crystal, case, theory, remark, result
amorphous HfO2 surface with OH at an areal density of 6.7 nm⁻², "surface Hf atom (bonded to 6 O, and to Cl of the adsorbate; 3.1 Å below the adsorbate-free surface's top heavy atom) beside intact adsorbed GeCl4, adsorbate coverage of 0.84 per nm²", r²SCAN ΔSCF on r²SCAN+rVV10 geometries, "its lab check passed, but had no case like this; one small patch, and a learned potential made the glass; its calibration, in a metal, may not carry over; at best metastable, as a reacted form is lower; less sure for a transition metal in a compound", "Hf 4f7/2 binding energy (referenced to the vacuum level of the adsorbate-free surface, calibrated to one measured line) 21.09 eV"
pristine molybdenum (110) substrate, "Hf atom (bonded to 4 O, and to Mo of the surface) of intact adsorbed Hf(OEt)4, adsorbate coverage of 0.65 per nm²", r²SCAN ΔSCF on r²SCAN+rVV10 geometries, "its lab check passed, but had no case like this; its calibration, in a metal, may not carry over; less sure for a transition metal in a compound", "E_B(Hf 4f7/2) (E_F = 0, calibrated to one experimental line) 15.18 eV"
α-cristobalite SiO2(101) with 4.9 single silanols per nm², "Hf atom (in C7H17HfN2O2; bonded to 2 N and 2 O, and to 2 O of the surface) of the adsorbed product of the step O-Hf(NEtMe)3* + HCOOH → O-Hf(NEtMe)2(O2CH)* + HNEtMe (earlier: Hf(NEtMe)4 binds at O-H and loses NEtMe as HNEtMe), coverage 0.61 per nm²", r²SCAN ΔSCF on r²SCAN+rVV10 geometries, "its lab check passed, but had no case like this; its calibration, in a metal, may not carry over; the product may have lower forms; less sure for a transition metal in a compound", "Hf 4f7/2 binding energy (referenced to the vacuum level of the adsorbate-free surface, calibrated to one measured line) 21.86 eV"
hydroxylated α-Al2O3(0001) termination with 15.3 μ-OH/nm², "Hf atom (in a molecule with no bond to the surface; bonded to 4 O) of intact adsorbed Hf(OtBu)4, adsorbate coverage of 0.73 per nm²", r²SCAN ΔSCF on r²SCAN+rVV10 geometries, "its lab check passed, but had no case like this; its calibration, in a metal, may not carry over; less sure for a transition metal in a compound", "Hf 4f7/2 binding energy (referenced to the vacuum level of the adsorbate-free surface, calibrated to one measured line) 20.57 eV"
β-Si3N4(0001) with 6.0 NH2 and 6.0 NH per nm², "Hf atom (in a molecule with no bond to the surface; bonded to 4 N) of intact adsorbed Hf(NMe2)4, coverage 0.67 per nm²", HSE06 ΔSCF on r²SCAN+rVV10 geometries, "its lab check passed, but had no case like this; its calibration, in a metal, may not carry over; less sure for a transition metal in a compound", "Hf 4f7/2 binding energy (referenced to the vacuum level of the adsorbate-free surface, calibrated to one measured line) 19.60 eV"